Relaxed structures from a DFT study of Ga on Al's site near the interface of amorphous Al2O3 on amorphous In3GaZn2O8

They can include metastable forms and reference structures, such as a clean host or a free molecule. Learned potentials proposed many of the starting structures, and made any amorphous part.

A periodic cell (Al51Ga11In30O158Zn20, charge -1, net moment 1 μB), relaxed in r2SCAN:
270
Lattice="11 0 0 0 11 0 0 0 26.1985" pbc="T T T"
O 7.544 9.479 0.231
O 0.338 10.068 0.194
In 8.22 3.528 0.414
In 2.555 3.743 0.648
O 5.531 7.166 0.606
Zn 6.964 0.248 0.82
Zn 3.607 0.338 0.779
O 9.224 5.193 0.99
Ga 5.724 5.276 1.043
O 5.972 3.189 1.141
In 3.456 7.458 1.104
O 1.304 7.731 1.149
In 9.395 9.104 1.086
O 3.849 5.222 1.408
In 0.096 6.016 1.435
Zn 0.041 2.413 1.633
O 9.171 2.245 1.708
O 3.27 9.67 1.73
O 3.286 2.037 1.904
Zn 1.335 9.72 1.959
O 1.03 3.979 2.262
O 5.851 0.12 2.408
O 9.445 7.49 2.41
O 0.858 0.785 2.559
O 8.851 10.53 2.556
O 6.527 5.633 2.737
Zn 8.46 5.73 2.712
In 5.328 2.122 2.795
O 3.924 7.262 3.161
Zn 4.131 5.199 3.421
Ga 10.318 0.085 3.52
Ga 2.336 1.537 3.469
Zn 8.866 2.733 3.54
O 0.57 6.508 3.614
O 0.241 9.435 3.629
In 4.277 9.45 3.575
O 7.159 1.969 3.937
O 9.441 4.513 4.007
Ga 10.195 7.731 4.127
In 7.26 10.702 4.146
O 4.714 3.533 4.195
O 6.162 8.917 4.171
O 3.558 0.376 4.262
In 0.648 4.43 4.321
Zn 2.31 7.124 4.309
O 10.05 1.513 4.599
In 6.424 6.888 4.576
O 2.654 5.289 4.816
O 1.774 2.579 4.88
O 8.546 7.133 5.017
O 2.953 8.721 5.227
Zn 1.183 9.491 5.377
In 6.314 2.88 5.63
O 8.858 10.165 5.553
O 6.851 4.998 5.678
O 10.857 8.096 5.903
Zn 4.303 0.5 6.047
O 6.336 0.481 5.977
In 8.96 4.999 6.064
In 3.15 3.905 6.197
O 0.11 4.841 6.313
O 5.166 6.947 6.277
In 9.167 1.046 6.468
Zn 1.191 1.587 6.517
O 4.511 2.376 6.606
O 8.144 2.955 6.737
In 8.882 8.42 6.856
O 1.207 10.656 6.864
Zn 0.391 6.567 7.08
In 3.888 8.261 7.144
Zn 5.873 5.493 7.322
O 10.631 1.951 7.53
O 4.291 10.311 7.624
O 2.123 2.85 7.729
O 9.37 6.437 7.659
O 1.79 7.76 7.885
O 7.17 8.751 8.011
In 6.426 10.763 8.002
O 4.178 4.724 8.072
Ga 0.939 9.473 8.22
O 8.356 0.557 8.372
In 3.996 2.554 8.697
In 7.79 2.775 8.842
O 10.181 9.162 8.798
O 5.946 1.718 8.898
O 6.841 4.821 8.914
In 0.388 3.035 9.085
Zn 8.643 5.607 9.253
O 4.369 8.045 9.27
O 9.459 3.86 9.699
Zn 2.299 7.498 9.827
O 1.804 9.67 9.852
In 3.937 10.131 9.872
O 3.232 1.107 10.014
In 4.844 5.206 10.047
In 6.573 8.184 9.951
In 9.268 0.06 10.16
O 6.059 10.236 10.225
Ga 10.177 8.049 10.345
O 10.824 1.38 10.412
O 1.839 3.731 10.395
O 8.523 7.198 10.425
O 0.552 6.903 10.636
Zn 1.46 0.447 10.668
O 4.643 3.253 10.716
Zn 5.971 1.646 10.904
O 7.96 1.672 10.868
O 3.219 6.296 11.071
O 6.035 6.48 11.174
O 9.88 9.511 11.529
Ga 3.01 2.723 11.55
In 9.281 2.935 11.818
In 1.445 5.295 11.849
O 3.734 9.534 12.008
Zn 7.893 6.358 12.139
O 2.098 1.275 12.329
In 4.497 7.48 12.292
O 10.853 4.02 12.448
O 8.001 4.508 12.617
O 6.265 8.577 12.648
O 5.295 1.245 12.663
Zn 5.545 10.359 12.707
O 2.895 4.044 12.853
O 10.017 1.405 13.307
Ga 9.928 8.945 13.297
O 8.711 7.54 13.509
Ga 0.838 1.435 13.61
In 2.462 9.474 13.641
O 0.633 8.371 13.741
O 3.412 7.536 14.008
O 0.937 5.646 14.062
Ga 5.876 2.072 14.167
O 5.686 3.923 14.213
Al 10.965 4.216 14.175
Al 7.533 4.203 14.286
Zn 3.852 4.513 14.339
O 7.681 2.407 14.507
In 7.134 8.507 14.559
O 6.389 10.467 14.599
O 1.308 10.943 14.586
O 0.928 2.867 14.754
O 9.411 9.91 14.815
Al 0.754 7.09 14.959
O 9.462 4.474 15.092
In 9.15 1.071 15.205
O 7.284 5.689 15.364
O 3.072 9.395 15.728
Al 3.639 7.643 15.849
O 5.181 1.622 15.875
O 4.04 5.767 15.892
O 10.213 7.254 15.873
O 5.617 7.682 15.933
Al 8.967 5.98 15.968
O 1.922 6.906 16.238
Ga 6.131 0.075 16.29
O 2.982 3.535 16.302
Al 9.757 8.963 16.308
Al 1.816 10.524 16.271
Al 5.76 5.853 16.379
Al 1.226 2.643 16.513
O 8.074 8.448 16.619
O 10.391 2.056 16.709
Al 2.362 5.204 16.685
O 7.903 0.37 16.817
O 2.057 1.141 16.889
O 0.277 9.726 16.944
Al 4.513 2.887 16.955
O 0.631 4.327 17.041
O 5.718 4.188 17.221
Al 9.771 3.599 17.358
O 5.481 9.811 17.437
Al 6.533 8.266 17.491
O 8.878 5.183 17.556
O 8.026 2.897 17.81
O 3.841 7.744 17.87
O 6.599 6.413 17.964
Al 7.249 4.466 18.109
O 2.574 10.261 18.232
Al 7.918 1.245 18.348
O 4.202 2.036 18.45
O 2.533 5.309 18.445
Al 4.057 9.393 18.362
Al 2.534 1.143 18.714
Al 0.816 9.638 18.681
O 1.424 2.59 18.807
Al 2.681 6.968 18.948
Al 1.082 4.388 19.069
O 6.463 0.626 19.157
O 10.186 3.513 19.168
O 1.307 8.018 19.168
O 6.814 8.555 19.251
O 10.13 9.117 19.284
O 9.311 0.916 19.389
O 0.023 5.78 19.442
Al 10.872 1.875 19.53
O 0.767 0.229 19.563
Al 7.187 6.826 19.695
O 7.473 4.762 19.867
Al 9.414 5.058 19.934
Al 10.637 7.461 19.91
Al 5.065 1.569 19.965
O 8.899 6.828 20.036
O 4.505 9.379 20.146
Al 6.357 10.015 20.278
Al 9.455 10.38 20.273
O 3.332 0.91 20.402
O 3.397 6.807 20.552
O 1.804 4.338 20.901
O 5.897 6.415 20.866
O 5.896 2.856 20.966
O 7.943 10.236 21.071
O 0.412 1.929 21.275
Al 6.108 4.66 21.313
Al 4.795 7.791 21.301
O 5.545 0.389 21.375
Al 0.927 0.216 21.471
O 2.05 9.847 21.543
Al 3.768 10.51 21.482
O 9.812 4.655 21.619
Al 2.91 5.52 21.643
O 0.119 7.454 21.625
O 10.384 10.429 21.748
O 6.138 8.804 21.97
Al 1.34 3.122 22.09
O 4.331 4.593 22.195
Al 6.486 1.693 22.307
Al 1.669 8.178 22.392
Al 0.077 5.776 22.52
O 3.59 8.292 22.586
O 8.146 2.307 22.687
Al 7.518 9.595 22.658
O 7.151 4.873 22.821
O 1.853 6.323 22.806
O 2.733 2.434 23
Al 8.792 4.12 22.97
O 0.602 4.066 23.337
O 3.953 10.933 23.291
O 0.995 0.439 23.433
Al 10.411 10.011 23.441
Al 4.115 3.42 23.509
O 8.938 8.915 23.473
O 6.984 0.097 23.556
O 5.559 2.407 23.679
O 9.767 5.9 23.754
Al 2.627 0.882 23.884
O 0.71 8.822 23.858
O 4.953 6.433 24.064
Al 6.504 5.768 24.23
Al 4.097 7.904 24.214
Al 8.539 1.545 24.267
Al 9.195 7.389 24.419
Al 5.378 10.801 24.351
O 9.806 0.338 24.569
O 9.312 3.369 24.596
O 7.5 7.123 24.836
O 5.339 9.097 24.815
Al 0.042 3.854 24.974
O 3.977 3.395 25.29
O 2.769 8.042 25.342
Al 0.512 0.61 25.367
O 2.33 0.631 25.56
O 7.436 1.792 25.647
Al 5.654 2.585 25.587
O 6.554 4.609 25.565
Al 0.977 8.409 25.623
O 5.159 0.77 25.82
O 10.219 7.778 25.789
Al 6.506 8.222 25.831
O 0.425 2.333 25.86
O 0.996 4.959 25.963

A periodic cell (Al51Ga11In30O158Zn20), relaxed in r2SCAN:
270
Lattice="11 0 0 0 11 0 0 0 26.1985" pbc="T T T"
O 7.548 9.467 0.243
O 0.342 10.061 0.199
In 8.259 3.517 0.38
In 2.565 3.743 0.632
O 5.555 7.155 0.624
Zn 6.939 0.232 0.805
Zn 3.606 0.336 0.768
O 9.227 5.185 1.009
Ga 5.742 5.265 1.041
O 5.984 3.193 1.144
In 3.477 7.45 1.104
In 9.404 9.098 1.078
O 1.321 7.727 1.158
O 3.863 5.212 1.415
In 0.097 6.022 1.409
Zn 0.059 2.418 1.613
O 9.19 2.242 1.709
O 3.281 9.672 1.739
O 3.302 2.032 1.913
Zn 1.344 9.708 1.953
O 1.045 3.982 2.26
O 5.863 0.109 2.431
O 9.451 7.49 2.417
O 0.873 0.793 2.561
O 8.867 10.51 2.579
Zn 8.466 5.722 2.718
In 5.349 2.12 2.788
O 6.53 5.627 2.759
O 3.942 7.26 3.167
Zn 4.141 5.179 3.417
Ga 10.342 0.093 3.505
Ga 2.353 1.536 3.475
Zn 8.879 2.72 3.536
O 0.577 6.509 3.619
O 0.26 9.439 3.639
In 4.29 9.449 3.574
O 7.171 1.959 3.947
O 9.449 4.498 4.016
Ga 10.202 7.734 4.129
O 4.721 3.514 4.207
O 6.162 8.921 4.214
In 7.278 10.696 4.158
O 3.551 0.359 4.285
In 0.657 4.433 4.311
Zn 2.319 7.117 4.292
O 10.047 1.49 4.617
In 6.43 6.883 4.576
O 2.669 5.283 4.818
O 1.777 2.572 4.89
O 8.551 7.126 5.026
O 2.958 8.703 5.238
Zn 1.195 9.488 5.384
In 6.326 2.867 5.638
O 8.84 10.153 5.601
O 6.863 4.983 5.686
O 10.856 8.098 5.911
O 6.357 0.488 6.005
Zn 4.328 0.489 6.052
In 8.971 4.989 6.064
In 3.15 3.888 6.191
O 0.122 4.84 6.308
O 5.183 6.926 6.279
In 9.176 1.033 6.492
Zn 1.189 1.592 6.537
O 4.517 2.368 6.617
O 8.15 2.944 6.756
In 8.881 8.403 6.873
O 1.195 10.655 6.873
Zn 0.398 6.564 7.071
In 3.893 8.229 7.14
Zn 5.885 5.474 7.328
O 10.63 1.968 7.548
O 4.319 10.278 7.612
O 2.125 2.86 7.748
O 9.373 6.418 7.665
O 1.79 7.751 7.894
In 6.449 10.75 8.027
O 4.173 4.728 8.069
O 7.185 8.734 8.053
Ga 0.925 9.462 8.221
O 8.373 0.55 8.41
In 4.009 2.549 8.7
O 10.174 9.136 8.795
O 5.963 1.72 8.928
In 7.807 2.774 8.861
O 6.833 4.814 8.926
In 0.387 3.048 9.106
Zn 8.634 5.598 9.257
O 4.382 7.998 9.254
O 9.46 3.865 9.732
O 1.797 9.663 9.848
In 3.938 10.105 9.827
Zn 2.26 7.516 9.853
O 3.246 1.074 9.964
In 4.776 5.25 10.04
In 6.575 8.155 9.991
In 9.277 0.085 10.208
O 6.053 10.202 10.232
O 10.851 1.379 10.426
O 1.783 3.789 10.447
Ga 10.135 8.043 10.351
O 8.497 7.162 10.45
Zn 1.503 0.475 10.649
O 4.597 3.285 10.707
O 0.521 6.925 10.671
Zn 5.976 1.747 10.926
O 7.977 1.698 10.893
O 3.183 6.342 11.109
O 6.005 6.445 11.203
O 9.821 9.499 11.528
Ga 2.979 2.815 11.579
In 9.287 2.958 11.881
In 1.402 5.359 11.941
O 3.727 9.528 11.954
Zn 7.873 6.288 12.184
O 2.123 1.324 12.323
In 4.5 7.481 12.333
O 10.798 4.116 12.546
O 5.361 1.238 12.648
O 6.294 8.578 12.602
Zn 5.57 10.355 12.55
O 7.973 4.454 12.721
O 2.907 4.131 12.872
O 10.037 1.428 13.324
Ga 9.887 8.896 13.304
O 8.685 7.487 13.508
In 2.399 9.514 13.534
Ga 0.855 1.499 13.608
O 0.609 8.397 13.742
O 3.394 7.682 14.026
Ga 5.941 1.92 14.237
O 0.909 5.719 14.172
O 5.692 3.784 14.302
Al 10.937 4.285 14.289
Al 7.512 4.154 14.403
Zn 3.868 4.365 14.419
In 7.152 8.578 14.543
O 7.71 2.338 14.634
O 6.176 10.464 14.595
O 1.317 10.964 14.554
O 0.97 2.923 14.745
O 9.248 9.884 14.73
Al 0.659 7.183 15.06
In 9.22 1.04 15.262
O 9.452 4.487 15.281
O 7.236 5.681 15.389
O 3.305 9.672 15.667
O 4.94 1.521 15.792
Al 3.674 7.656 15.84
O 4.036 5.798 15.873
O 5.567 7.746 15.886
Ga 4.941 10.667 15.902
O 10.169 7.375 15.976
Al 8.847 6.181 16.106
O 1.952 7.046 16.233
O 2.998 3.59 16.286
Al 1.803 10.595 16.256
Al 5.743 5.849 16.419
Al 1.268 2.692 16.523
Al 9.532 9.288 16.471
Al 2.351 5.28 16.649
O 8.008 8.254 16.571
O 10.482 2.097 16.682
O 2.132 1.187 16.852
Al 4.494 2.847 16.926
O 0.311 9.783 16.889
O 0.658 4.401 16.985
O 8.623 10.895 16.994
Al 9.781 3.66 17.205
O 5.723 4.133 17.209
Al 6.458 8.298 17.471
O 5.415 9.853 17.469
O 8.781 5.161 17.615
O 8.047 2.713 17.661
O 3.82 7.777 17.86
O 6.473 6.475 17.956
Al 7.255 4.239 18.109
Al 8.043 1.034 18.243
O 2.59 10.27 18.182
O 4.231 2.013 18.43
O 2.526 5.345 18.411
Al 4.043 9.384 18.464
Al 0.813 9.658 18.63
Al 2.547 1.153 18.714
O 1.442 2.62 18.747
Al 2.668 6.987 18.944
Al 1.073 4.416 19.026
O 6.55 0.579 19.128
O 10.19 3.535 19.072
O 1.306 8.053 19.163
O 6.807 8.582 19.223
O 10.117 9.144 19.223
O 0.017 5.805 19.403
O 0.811 0.251 19.517
O 9.334 0.95 19.469
Al 10.874 1.905 19.487
Al 7.153 6.823 19.627
O 7.439 4.699 19.826
Al 9.395 5.061 19.849
Al 5.132 1.54 19.916
Al 10.615 7.478 19.874
O 8.869 6.826 19.969
O 4.521 9.366 20.193
Al 6.404 10.023 20.265
Al 9.472 10.386 20.275
O 3.374 0.898 20.378
O 3.405 6.818 20.538
O 5.892 2.846 20.949
O 1.808 4.347 20.864
O 5.912 6.412 20.852
O 7.975 10.19 21.086
O 0.447 1.935 21.232
Al 6.117 4.653 21.285
Al 4.813 7.781 21.322
Al 0.952 0.223 21.431
O 5.588 0.38 21.356
O 2.08 9.86 21.543
Al 3.797 10.524 21.486
O 9.795 4.666 21.559
Al 2.912 5.522 21.617
O 0.104 7.472 21.592
O 10.429 10.411 21.726
O 6.148 8.786 22.011
Al 1.359 3.128 22.059
O 4.333 4.6 22.185
Al 6.494 1.706 22.284
Al 1.672 8.175 22.37
Al 0.061 5.78 22.462
O 3.589 8.268 22.597
O 8.156 2.295 22.673
Al 7.537 9.573 22.67
O 7.156 4.857 22.805
O 1.835 6.319 22.768
Al 8.805 4.106 22.932
O 2.741 2.436 22.99
O 0.591 4.059 23.296
O 3.978 10.943 23.288
O 1 0.441 23.428
Al 10.439 10.011 23.424
Al 4.126 3.421 23.495
O 8.967 8.911 23.483
O 7.014 0.089 23.572
O 5.57 2.404 23.672
O 9.777 5.895 23.724
Al 2.635 0.881 23.871
O 0.728 8.815 23.855
O 4.972 6.425 24.09
Al 8.518 1.501 24.245
Al 6.526 5.755 24.217
Al 4.108 7.895 24.219
Al 9.218 7.379 24.41
Al 5.398 10.796 24.352
O 9.815 0.328 24.561
O 9.319 3.369 24.581
O 7.521 7.112 24.836
O 5.342 9.095 24.833
Al 0.052 3.849 24.938
O 3.988 3.391 25.284
Al 0.516 0.607 25.351
O 2.784 8.027 25.354
O 2.338 0.621 25.55
O 7.445 1.785 25.647
Al 5.671 2.592 25.579
O 6.572 4.597 25.562
Al 0.992 8.4 25.618
O 5.174 0.766 25.828
O 0.441 2.333 25.848
O 10.239 7.751 25.797
Al 6.518 8.204 25.827
O 1 4.949 25.95

A periodic cell (Al51Ga11In30O158Zn20), relaxed in r2SCAN:
270
Lattice="11 0 0 0 11 0 0 0 26.1985" pbc="T T T"
O 0.338 10.069 0.213
O 7.543 9.475 0.25
In 8.243 3.519 0.403
In 2.558 3.746 0.648
O 5.546 7.162 0.63
Zn 6.94 0.238 0.819
Zn 3.603 0.338 0.78
O 9.227 5.185 1.014
Ga 5.734 5.271 1.053
In 3.47 7.455 1.109
In 9.398 9.108 1.09
O 5.977 3.193 1.155
O 1.318 7.732 1.165
O 3.856 5.219 1.421
In 0.093 6.028 1.429
Zn 0.05 2.422 1.631
O 9.182 2.241 1.717
O 3.277 9.674 1.744
O 3.295 2.038 1.914
Zn 1.341 9.718 1.963
O 1.04 3.981 2.274
O 5.852 0.113 2.433
O 9.447 7.492 2.419
O 0.867 0.792 2.565
O 8.856 10.523 2.576
Zn 8.461 5.729 2.722
In 5.335 2.122 2.799
O 6.528 5.634 2.761
O 3.939 7.263 3.171
Zn 4.131 5.191 3.423
Ga 10.33 0.096 3.512
Ga 2.342 1.544 3.473
Zn 8.871 2.734 3.541
O 0.574 6.514 3.623
O 0.247 9.442 3.636
In 4.288 9.457 3.576
O 7.165 1.971 3.943
O 9.445 4.51 4.021
Ga 10.196 7.737 4.131
O 4.715 3.528 4.207
O 6.16 8.924 4.207
In 7.269 10.702 4.154
O 3.552 0.375 4.275
In 0.653 4.438 4.323
Zn 2.316 7.126 4.3
O 10.049 1.507 4.607
In 6.423 6.89 4.58
O 2.662 5.293 4.827
O 1.776 2.583 4.885
O 8.545 7.135 5.023
O 2.955 8.721 5.228
Zn 1.187 9.493 5.378
In 6.32 2.881 5.633
O 8.849 10.164 5.576
O 6.856 4.998 5.686
O 10.854 8.104 5.908
Zn 4.31 0.506 6.049
O 6.342 0.49 5.982
In 8.965 4.999 6.069
In 3.153 3.897 6.194
O 0.117 4.848 6.315
O 5.166 6.939 6.279
In 9.172 1.045 6.476
Zn 1.187 1.594 6.518
O 4.519 2.379 6.614
O 8.144 2.954 6.743
In 8.882 8.416 6.861
O 1.198 10.662 6.862
Zn 0.396 6.573 7.074
In 3.893 8.262 7.135
Zn 5.872 5.486 7.324
O 10.628 1.976 7.525
O 4.298 10.308 7.614
O 2.128 2.847 7.729
O 9.371 6.434 7.662
O 1.795 7.766 7.873
O 7.17 8.743 8.009
In 6.432 10.761 7.999
O 4.178 4.726 8.075
Ga 0.941 9.477 8.215
O 8.363 0.549 8.376
In 3.999 2.554 8.702
In 7.791 2.774 8.847
O 10.184 9.162 8.789
O 5.954 1.719 8.899
O 6.841 4.821 8.914
In 0.393 3.032 9.094
Zn 8.645 5.603 9.257
O 4.373 8.046 9.253
O 9.457 3.855 9.696
Zn 2.295 7.509 9.82
O 1.81 9.663 9.843
In 6.57 8.184 9.947
In 3.947 10.122 9.868
O 3.25 1.091 9.999
In 4.836 5.204 10.052
In 9.283 0.071 10.159
O 6.069 10.232 10.201
Ga 10.17 8.053 10.337
O 10.851 1.363 10.391
O 1.852 3.742 10.385
O 8.515 7.206 10.411
O 0.543 6.905 10.611
Zn 1.489 0.446 10.668
O 4.643 3.251 10.713
Zn 5.971 1.629 10.901
O 7.966 1.666 10.862
O 3.215 6.31 11.058
O 6.026 6.49 11.156
O 9.864 9.518 11.512
Ga 3.013 2.747 11.563
In 9.259 2.942 11.833
In 1.442 5.309 11.84
O 3.732 9.538 12.002
Zn 7.891 6.373 12.135
O 2.105 1.294 12.322
In 4.493 7.481 12.295
O 10.858 4.009 12.416
O 7.974 4.519 12.58
O 6.26 8.577 12.641
O 5.3 1.246 12.659
Zn 5.53 10.358 12.741
O 2.906 4.077 12.847
O 10.017 1.403 13.29
Ga 9.924 8.967 13.292
O 8.707 7.563 13.486
Ga 0.836 1.444 13.601
In 2.464 9.481 13.644
O 0.63 8.387 13.719
O 0.916 5.67 14.015
O 3.409 7.542 14.005
Al 10.958 4.231 14.143
Ga 5.877 2.09 14.16
O 5.687 3.937 14.198
Al 7.539 4.224 14.267
Zn 3.849 4.517 14.356
O 7.687 2.421 14.472
In 7.13 8.499 14.563
O 6.383 10.46 14.601
O 1.314 10.959 14.58
O 0.925 2.887 14.732
O 9.413 9.925 14.81
Al 0.748 7.101 14.938
O 9.44 4.507 15.011
In 9.143 1.083 15.198
O 7.278 5.716 15.341
O 3.064 9.399 15.723
O 5.183 1.631 15.863
O 4.041 5.777 15.899
Al 8.969 5.978 15.943
O 10.205 7.264 15.851
Al 3.634 7.647 15.854
O 5.613 7.694 15.936
O 1.913 6.902 16.217
Ga 6.125 0.08 16.289
O 2.984 3.544 16.288
Al 9.756 8.971 16.304
Al 1.814 10.535 16.274
Al 5.765 5.864 16.378
Al 1.217 2.655 16.491
O 8.071 8.467 16.614
O 10.383 2.073 16.686
Al 2.358 5.209 16.692
O 7.896 0.386 16.81
O 2.046 1.156 16.887
Al 4.517 2.895 16.949
O 0.275 9.732 16.942
O 0.629 4.326 17.042
O 5.728 4.193 17.209
Al 9.771 3.589 17.395
O 5.477 9.819 17.441
O 8.878 5.17 17.521
Al 6.535 8.277 17.494
O 8.028 2.895 17.83
O 3.832 7.752 17.87
O 6.607 6.419 17.962
Al 7.254 4.47 18.108
O 2.572 10.272 18.224
Al 7.918 1.241 18.355
O 4.206 2.044 18.443
O 2.531 5.314 18.449
Al 4.055 9.401 18.368
Al 2.535 1.153 18.713
Al 0.814 9.64 18.681
O 1.422 2.592 18.827
Al 2.684 6.971 18.957
Al 1.09 4.389 19.085
O 6.464 0.624 19.165
O 10.185 3.512 19.19
O 1.31 8.021 19.172
O 6.817 8.56 19.255
O 10.132 9.115 19.286
O 9.316 0.912 19.391
O 0.023 5.776 19.453
O 0.769 0.224 19.576
Al 10.876 1.873 19.553
Al 7.193 6.829 19.697
O 7.48 4.769 19.867
Al 10.643 7.461 19.919
Al 5.068 1.574 19.961
Al 9.417 5.059 19.963
O 8.904 6.83 20.046
O 4.508 9.383 20.153
Al 6.362 10.019 20.286
Al 9.46 10.377 20.278
O 3.342 0.913 20.398
O 3.402 6.807 20.558
O 1.813 4.339 20.911
O 5.904 6.421 20.873
O 5.895 2.865 20.966
O 7.948 10.236 21.079
O 0.416 1.924 21.294
Al 6.111 4.667 21.32
Al 4.799 7.796 21.306
O 5.551 0.396 21.387
Al 0.928 0.21 21.479
Al 3.776 10.52 21.486
O 9.814 4.654 21.642
O 0.128 7.452 21.634
O 2.061 9.852 21.561
Al 2.917 5.522 21.654
O 10.387 10.421 21.757
O 6.139 8.812 21.982
Al 1.351 3.119 22.098
O 4.338 4.597 22.211
Al 6.481 1.708 22.302
Al 1.677 8.175 22.401
Al 0.086 5.775 22.537
O 3.596 8.283 22.597
O 8.145 2.298 22.693
Al 7.529 9.59 22.665
O 7.157 4.868 22.83
O 1.861 6.322 22.82
O 2.741 2.425 23.009
Al 8.79 4.095 22.979
O 0.618 4.064 23.346
O 3.961 10.93 23.302
O 0.992 0.432 23.45
Al 4.118 3.418 23.518
O 8.946 8.908 23.486
Al 10.418 10.006 23.45
O 7.007 0.095 23.58
O 5.563 2.404 23.689
O 9.795 5.898 23.784
Al 2.629 0.873 23.891
O 0.715 8.816 23.873
O 4.964 6.431 24.098
Al 6.516 5.763 24.241
Al 4.105 7.902 24.223
Al 8.505 1.494 24.264
Al 9.209 7.386 24.433
Al 5.387 10.8 24.359
O 9.804 0.325 24.584
O 9.314 3.364 24.605
O 5.347 9.096 24.828
O 7.513 7.115 24.853
Al 0.042 3.858 24.974
O 3.982 3.393 25.302
Al 0.509 0.612 25.372
O 2.78 8.044 25.358
O 2.33 0.627 25.569
Al 5.66 2.588 25.597
O 6.565 4.603 25.579
Al 0.987 8.409 25.634
O 7.434 1.785 25.662
O 5.164 0.765 25.835
O 10.229 7.773 25.813
Al 6.513 8.213 25.838
O 0.435 2.337 25.868
O 0.997 4.96 25.976
